DFT results

Ir (iridium) (Fm-3m, No. 225), phosphorus atoms randomly occupying iridium lattice sites, 2.9 defects per 100 lattice sites / PBEsol / N(E_F): 0.90 states/(eV atom)
MoP (molybdenum phosphide) (P-6m2, No. 187), unsupported (0001) film with a thickness of 4.93 nm, made, 31 atomic planes, top and bottom surfaces terminated by molybdenum / r²SCAN / N(E_F): 0.430 states/(eV atom)
CuAl₂ (copper dialuminide) (I4/mcm, No. 140), N atoms randomly occupying interstitial sites, 6.2 defects per 100 lattice sites / LDA on PBEsol geometries / N(E_F): 0.29 states/(eV atom)
RhAl (rhodium aluminide) (Pm-3m, No. 221), freestanding [110]-oriented nanowire, 0.8 nm in diameter,, modeled as a periodic Al₈Rh₈ cell of 16 atoms / PBEsol on rescaled r2SCAN geometries / N(E_F): 0.364 states/(eV atom)
Rh (metallic rhodium) (Fm-3m, No. 225), unsupported (111) film with a thickness of 1.1 nm, made, 5-layer slab / PBEsol on rescaled r2SCAN geometries (remark: functionals differ widely on its moments) / N(E_F): 1.56 states/(eV atom)
CoSi₂ (cobalt disilicide) (Fm-3m, No. 225), carbon atoms randomly occupying silicon lattice sites, defect-to-lattice-site ratio 12.1:100, corresponding to 18% of the silicon positions / PBEsol (remark: the lattice partly rebuilt itself on relaxing; not fully relaxed) / N(E_F): 0.30 states/(eV atom)
CoSi (cobalt monosilicide) (P2₁3, No. 198), unsupported (100) film with a thickness of 0.88 nm, made, 16 atomic layers, both surfaces Co/Si-terminated and cleaved 0.87 Å above the next Co/Si layer / PBEsol on rescaled r2SCAN geometries (remark: functionals differ widely on its moments) / N(E_F): 0.841 states/(eV atom)
Cu (copper) (Fm-3m, No. 225), freestanding [110]-oriented nanowire, 1.99 nm in diameter,, 69 atoms per period / RPBE on rescaled r2SCAN geometries / N(E_F): 0.364 states/(eV atom)